Calculated properties

Task: estimate the r2SCAN+rVV10 result for the reaction MoH2(C5H5)* + H2 → MoH3(C5H5)* + H* (with that H on an atom that held the fragment) on amorphous Si3N4 with 4.3 NH2 and 4.3 NH per nm², carrying the product of N-H* + MoCp2H2 → N-MoH2(C5H5)* + CpH (1.16 nm² cell) (remark: one patch of a glass that a learned potential made; the slab has a lower form).
Answer: Bader charge of the reacting N atom at the transition state -1.66 e and Bader charge of the reacting Mo atom at the transition state 1.46 e

Task: estimate the rev-vdW-DF2//r2SCAN+rVV10 result for the reaction O-H* + Hf(NMe2)4 → O-Hf(NMe2)3* + HNMe2 (Hf(NMe2)4 = tetrakis(dimethylamido)hafnium) on hydroxylated hexagonal La<sub>2</sub>O<sub>3</sub>(0001) (10.0 OH/nm²) (1.20 nm² surface unit cell) (remark: not checked against measurements; other bonds change too; the slab has a lower form; the surface has many forms, and lower ones may exist).
Answer: reaction energy (from the separated reactants to the adsorbed products) -1.90 eV, reaction energy (from the separated reactants to the separated products) -1.71 eV and desorption energy of the gaseous product 0.19 eV

Task: estimate the transition-state theory on rev-vdW-DF2//r2SCAN+rVV10 result for the reaction O-H* + Hf(NMe2)4 → O-Hf(NMe2)3* + HNMe2 (Hf(NMe2)4 = tetrakis(dimethylamido)hafnium) at a full inhibitor layer of 1,2-ethanedithiol (bound by ethanedithiol + OH* → C2H5S2* + H2O; 3.3 per nm²), less one molecule per cell, on amorphous HfO2 with 6.7 OH per nm² (1.19 nm² cell, gas at 10 Pa) (remark: not checked against measurements; from a constrained structure, not a true saddle; one patch of a glass that a learned potential made; with estimated vibrations).
Answer: log10 of the reaction probability per collision (250 °C) -1.7

Task: estimate the r2SCAN+rVV10 result for the reaction imidazole → N2C3H3* + H* (by N-H scission) on bare ruthenium(0001) (1.01 nm² surface unit cell) (remark: not checked against measurements).
Answer: reaction energy (from the separated reactants to the adsorbed products) -2.39 eV

Q: What does optB88-vdW//r2SCAN+rVV10 give for (cyclopentadienyl)tris(dimethylamido)hafnium adsorbed on Si(110):H with one Si–H bond per top-layer atom (1.25 nm² surface unit cell) (remark: not checked against measurements)?
A: The molecular adsorption energy (negative if bound) is -0.83 eV.

Task: estimate the transition-state theory on rev-vdW-DF2//r2SCAN+rVV10 result for the reaction MoF6 → MoF4* + F* + F* (in which further bonds part too) on bare W-terminated WC(0001) (0.88 nm² supercell, gas pressure 10 Pa) (remark: this method missed its lab check on sticking probabilities; a higher saddle may lie on the way; an upper limit; no saddle was found; other bonds change too).
Answer: log10 of the reaction probability per collision (250 °C) 0.0

Q: What does r2SCAN+rVV10 give for bis(cyclopentadienyl)ruthenium adsorbed on α-cristobalite SiO<sub>2</sub>(101) with 4.9 Q³ silanols per nm² (1.63 nm² surface unit cell)?
A: The shortest distance from the molecule's Ru to the surface's H is 2.63 Å and the net Bader charge of the adsorbed molecule is 0.06 e.

Task: estimate the transition-state theory on r2SCAN+rVV10 result for Mo(CO)6 adsorbed on a full inhibitor layer of bis(dimethylamino)dimethylsilane (bound by SiMe2(NMe2)2 → SiC4H12N* + C2H6N*; 1.1 per nm²) on bare TiN(100) (1.78 nm² cell, gas at 10 Pa) (remark: not checked against measurements; with estimated vibrations).
Answer: log10 of the equilibrium fractional coverage by the intact molecule, ignoring reactions (250 °C) -8.7

Q: What does transition-state theory on optB88-vdW//r2SCAN+rVV10 give for the reaction MoO2Cl2 → MoO2Cl* + Cl* at a full inhibitor layer of (dimethylamino)trimethylsilane (bound by SiMe3(NMe2) → SiC5H14N* + ½ H2; 2.0 per nm²) on bare rhodium(111) (0.99 nm² supercell, gas pressure 10 Pa) (remark: not checked against measurements; its electronic state is in doubt; r2SCAN+rVV10's magnetism here may be an artefact; with estimated vibrations)?
A: The Arrhenius activation energy of the reaction from the adsorbed state (400 °C) is 1.01 eV, the log10 of the rate constant of the reaction from the adsorbed state in s⁻¹ (400 °C) is 5.7, the log10 of the reverse rate constant in s⁻¹ (400 °C) is 1.8 and the log10 of the forward rate per site in s⁻¹, ignoring the reverse reaction (400 °C) is 4.0.

Task: estimate the optB88-vdW//r2SCAN+rVV10 result for the reaction Ru(dmbd)(CO)3 → C9H9O3Ru* + H* (by C-H scission; Ru(dmbd)(CO)3 = tricarbonyl(2,3-dimethylbutadiene)ruthenium) on bare NiSi(010) slab cut from the Pnma cell with b as its shortest edge (1.13 nm² surface unit cell) (remark: r2SCAN+rVV10 missed its lab check on barriers; a lower path may exist; a lower, reacted state exists; includes a rearrangement of the surface; the slab has a lower form).
Answer: activation barrier (from the adsorbed state) 1.35 eV

Task: estimate the transition-state theory on rev-vdW-DF2//r2SCAN+rVV10 result for the reaction [C2H5O]* + MoCl5 → Cl* + [C2H5O]MoCl4 at a full inhibitor layer of ethanol (bound by EtOH + OH* → C2H5O* + H2O; 3.4 per nm²), less one molecule per cell, on amorphous WO<sub>3</sub> with 4.1 OH/nm² (model of the native oxide on W) (1.46 nm² supercell, gas pressure 10 Pa) (remark: not checked against measurements; a higher saddle may lie on the way; a lower path may exist; an unconfirmed saddle; one patch of a glass that a learned potential made; with estimated vibrations).
Answer: log10 of the rate constant of the reaction from the adsorbed state in s⁻¹ (400 °C) -0.5

Task: estimate the transition-state theory on optB88-vdW//r2SCAN+rVV10 result for the reaction Hf(NMe2)4 → C8H23HfN4* + H* (by C-H scission; Hf(NMe2)4 = tetrakis(dimethylamido)hafnium) at a full inhibitor layer of octylphosphonic acid (bound by OctPO3H2 → PC8H18O3* + ½ H2; 5.4 per nm²) on bare tungsten(110) (1.48 nm² supercell, gas pressure 10 Pa) (remark: not checked against measurements; a surface atom is drawn up, over an unknown barrier; from a constrained structure, not a true saddle; its electronic state is in doubt; the final products' energy is unknown; with estimated vibrations).
Answer: log10 of the net rate per site in s⁻¹, ignoring competing reactions (150 °C) -152.5, log10 of the net rate per site in s⁻¹, ignoring competing reactions (250 °C) -124.7 and log10 of the net rate per site in s⁻¹, ignoring competing reactions (350 °C) -105.7

Task: estimate the transition-state theory on optB88-vdW//r2SCAN+rVV10 result for the reaction Ru(dmpd)2 → C14H21Ru* + H* (by C-H scission; Ru(dmpd)2 = bis(2,4-dimethylpentadienyl)ruthenium) on bare copper(111) (1.48 nm² supercell, gas pressure 10 Pa) (remark: r2SCAN+rVV10 missed its lab check on sticking probabilities).
Answer: Arrhenius activation energy of the reaction from the adsorbed state (250 °C) 1.23 eV, log10 of the rate constant of the reaction from the adsorbed state in s⁻¹ (250 °C) 0.7, log10 of the reverse rate constant in s⁻¹ (250 °C) 8.0 and log10 of the reaction probability per collision (250 °C) -7.3

Q: What does transition-state theory on optB88-vdW//r2SCAN+rVV10 give for the reaction HfCl4 → HfCl3* + Cl* at a full inhibitor layer of aniline (bound by aniline → C6H6N* + ½ H2; 3.9 per nm²), less one molecule per cell, on Mo(110), with half a layer of O in threefold hollows (2×1) (1.82 nm² cell, gas at 10 Pa) (remark: not checked against measurements; from a constrained structure, not a true saddle; the top may be a constrained point on the way into the layer; with estimated vibrations)?
A: The Arrhenius activation energy of the reaction from the adsorbed state (250 °C) is 0.51 eV, the log10 of the rate constant of the reaction from the adsorbed state in s⁻¹ (250 °C) is 7.2, the log10 of the reverse rate constant in s⁻¹ (250 °C) is 5.1 and the log10 of the forward rate per site in s⁻¹, ignoring the reverse reaction (250 °C) is 1.2.

Q: What does optB88-vdW//r2SCAN+rVV10 give for the reaction Ru(PhEt)(Et-chd) → Ru(PhEt)* + Et-chd (Ru(PhEt)(Et-chd) = (1-ethyl-1,4-cyclohexadiene)(ethylbenzene)ruthenium) on amorphous Si2N2O with 1.7 NH2, 3.4 OH and 3.4 NH per nm² (1.18 nm² cell) (remark: r2SCAN+rVV10 missed its lab check on barriers; a lower path may exist; from a constrained structure, not a true saddle; its edge-sharing tetrahedra may be unusually reactive; one patch of a glass that a learned potential made; the slab has a lower form)?
A: The activation barrier (from the adsorbed state) is 2.51 eV and the transition-state energy (relative to the separated reactants) is 1.34 eV.

Task: estimate the transition-state theory on rev-vdW-DF2//r2SCAN+rVV10 result for the reaction Hf(OtBu)4 → Hf(OtBu)3* + OtBu* (Hf(OtBu)4 = tetrakis(tert-butoxo)hafnium) on bare NiAl(110) surface (0.92 nm² supercell, gas pressure 10 Pa) (remark: this method missed its lab check on sticking probabilities; crowded by its periodic images; the product can fall back, so it assumes a further step that takes 1 s; the saddle may be that of another motion; with estimated vibrations).
Answer: log10 of the net rate per site in s⁻¹, ignoring competing reactions (150 °C) -15.6, log10 of the net rate per site in s⁻¹, ignoring competing reactions (250 °C) -16.6, log10 of the net rate per site in s⁻¹, ignoring competing reactions (350 °C) -17.3 and log10 of the net rate per site in s⁻¹, ignoring competing reactions (450 °C) -17.7

Q: What does r2SCAN+rVV10 give for the reaction Mo(NtBu)2(NMe2)* + H2 → MoH(NtBu)2* + HNMe2 on O-Mo(NtBu)2(NMe2)* on amorphous Ta<sub>2</sub>O<sub>5</sub> (4.7 OH nm⁻²) formed from (tBuN)2(NMe2)2Mo and O-H* by HNMe2 elimination (1.27 nm² surface unit cell) (remark: one patch of a glass that a learned potential made; the reference surface relaxed to a lower form; the slab has a lower form)?
A: The Bader charge of the reacting Mo atom at the transition state is 2.28 e and the Bader charge of the reacting N atom at the transition state is -1.19 e.

Q: What does r2SCAN+rVV10 give for HfCl4 adsorbed on bare RuO<sub>2</sub>(110) surface (1.18 nm² surface unit cell) (remark: r2SCAN+rVV10's magnetism here may be an artefact)?
A: The change in the cell's dipole moment on adsorption (positive if its positive end points outward) is -0.79 e Å, the change in work function on adsorption is 1.24 eV, the zero-point correction to the adsorption energy is 0.03 eV and the harmonic entropy of adsorption (250 °C, 1 bar) is -189 J/(mol K).

Q: What does transition-state theory on rev-vdW-DF2//r2SCAN+rVV10 give for the reaction O-H* + Hf(NMe2)4 → O-Hf(NMe2)3* + HNMe2 (Hf(NMe2)4 = tetrakis(dimethylamido)hafnium) at a full inhibitor layer of (dimethylamino)trimethylsilane (bound by SiMe3(NMe2) + H* → SiC3H9* + C2H7N; 2.8 per nm²), less one molecule per cell, on OH-terminated wurtzite ZnO(0001) with a bridging hydroxyl density of 5.6 nm⁻² (1.44 nm² supercell, gas pressure 10 Pa) (remark: not checked against measurements; other bonds change too; the polar slab has an unscreened field; with estimated vibrations)?
A: The Arrhenius activation energy of the reaction from the adsorbed state (250 °C) is 0.57 eV, the log10 of the rate constant of the reaction from the adsorbed state in s⁻¹ (250 °C) is 7.6, the log10 of the reverse rate constant in s⁻¹ (250 °C) is 9.5 and the log10 of the reaction probability per collision (250 °C) is -5.0.

Q: What does transition-state theory on HSE06-D3(BJ)//r2SCAN+rVV10 give for the reaction O-[C4H12NSi]* + WCl5 → O-WCl4* + [C4H12NSi]Cl at a full inhibitor layer of bis(dimethylamino)dimethylsilane (bound by SiMe2(NMe2)2 + H* → SiC4H12N* + C2H7N; 1.8 per nm²) on a-Al<sub>2</sub>O<sub>3</sub> (7.2 OH/nm²) (1.11 nm² supercell, gas pressure 10 Pa) (remark: not checked against measurements; from a constrained structure, not a true saddle; one patch of a glass that a learned potential made; the slab has a lower form; the true top may be higher; with estimated vibrations)?
A: The log10 of the reaction probability per collision (400 °C) is -0.8.

Task: estimate the transition-state theory on rev-vdW-DF2//r2SCAN+rVV10 (no better than guessing on published processes) result for the initial uptake of SnCl4 with no inhibitor on H-Ge(100) (2×1, singly terminated dimer atoms) relative to a-SiO<sub>2</sub> at a surface OH coverage of 4.1 nm⁻² (precursor pressure of 10 Pa) (remark: this method missed its lab check on sticking probabilities; first steps on ideal surfaces, not a film's selectivity; one patch of a glass that a learned potential made; the limits are for a further step that takes 1 s or no time; the slab has a lower form; this approach missed its lab check on selectivity; uptake on H-terminated Ge is rough; uptake on SiO2 may be too low).
Answer: lower limit of log10 of the uptake rate on H-terminated Ge over that on SiO2 (250 °C) -3.7, lower limit of log10 of the uptake rate on H-terminated Ge over that on SiO2 (400 °C) -2.6, upper limit of log10 of the uptake rate on H-terminated Ge over that on SiO2 (250 °C) -2.2 and upper limit of log10 of the uptake rate on H-terminated Ge over that on SiO2 (400 °C) -1.5

Task: estimate the rev-vdW-DF2//r2SCAN+rVV10 result for the reaction Mo(MeCp)(CO)(NO)* + H2 → MoH(CO)(NO)* + MeCpH on amorphous MoO3 with 4.1 OH per nm² (a model of molybdenum's native oxide), carrying the product of Mo(MeCp)(CO)2(NO) → Mo(MeCp)(CO)(NO)* + CO (1.46 nm² surface unit cell) (remark: not checked against measurements; its electronic state is in doubt; one patch of a glass that a learned potential made; the precursor's own reaction is doubtful).
Answer: reaction energy (from the separated reactants to the separated products) 1.60 eV and desorption energy of the gaseous product 1.00 eV

Task: estimate the transition-state theory on optB88-vdW//r2SCAN+rVV10 result for (cyclopentadienyl)trimethoxohafnium adsorbed on bare C54-TiSi2(001) (1.57 nm² cell, gas at 10 Pa) (remark: not checked against measurements; the slab has a lower form).
Answer: log10 of the equilibrium fractional coverage by the intact molecule, ignoring reactions (250 °C) 0.0

Task: estimate the rev-vdW-DF2//r2SCAN+rVV10 result for the reaction Ru(dmpd)* + H2 → RuH* + Hdmpd on AlN(0001), with NH2 on three in four of the top Al atoms and NH3 on the rest, carrying the product of N-H* + Ru(dmpd)2 → N-Ru(dmpd)* + Hdmpd (1.00 nm² surface unit cell) (remark: not checked against measurements; the polar slab has an unscreened field; the precursor's own reaction is doubtful; the reference surface relaxed to a lower form; the saddle may be that of another motion).
Answer: activation barrier (from the adsorbed state) 1.45 eV and transition-state energy (relative to the separated reactants) 1.37 eV

Q: What does transition-state theory on r2SCAN+rVV10 (no better than guessing on published processes) give for the initial uptake of tris(acetylacetonato)ruthenium with no inhibitor on bare Ru(0001) versus AlN(0001), with NH2 on three in four of the top Al atoms and NH3 on the rest (precursor at 10 Pa) (remark: this method missed its lab check on sticking probabilities; first steps on ideal surfaces, not a film's selectivity; this approach missed its lab check on selectivity; uptake on AlN may be too high; uptake on Ru(0001) may be too high)?
A: The log10 of the uptake rate on Ru(0001) over that on AlN (150 °C) is 13.6, the log10 of the uptake rate on Ru(0001) over that on AlN (250 °C) is 12.7 and the log10 of the uptake rate on Ru(0001) over that on AlN (350 °C) is 12.0.

Task: estimate the optB88-vdW//r2SCAN+rVV10 result for the reaction MoOCl4 → MoOCl3* + Cl* on bare TiC(100) surface (1.21 nm² surface unit cell) (remark: not checked against measurements).
Answer: reaction energy (from the separated reactants to the adsorbed products) -3.85 eV

Q: What does r2SCAN+rVV10 give for tetrakis(dimethylamido)hafnium adsorbed on a full inhibitor layer of butanal (bound by butanal → C4H7O* + ½ H2; 6.1 per nm²) on bare Co(0001) (1.47 nm² cell)?
A: The shortest distance from the molecule's H to an inhibitor's H is 2.14 Å, the height of the precursor's Hf above the undisturbed layer's top heavy atom is 4.2 Å and the net Bader charge of the adsorbed molecule is 0.01 e.

Task: estimate the transition-state theory on optB88-vdW//r2SCAN+rVV10 result for tricarbonyl(trimethylenemethane)ruthenium adsorbed on a full inhibitor layer of aniline (bound by aniline + OH* → C6H6N* + H2O; 3.6 per nm²) on (0001) surface of wurtzite CoO bearing 5.7 bridging OH groups per square nanometre, representing cobalt native oxide (1.40 nm² surface unit cell) (remark: not checked against measurements; this method nearly closes the oxide's gap; with estimated vibrations).
Answer: Arrhenius activation energy of molecular desorption (250 °C) 0.70 eV, log10 of the rate constant of molecular desorption in s⁻¹ (150 °C) 9.1, log10 of the rate constant of molecular desorption in s⁻¹ (250 °C) 10.8 and log10 of the rate constant of molecular desorption in s⁻¹ (350 °C) 11.8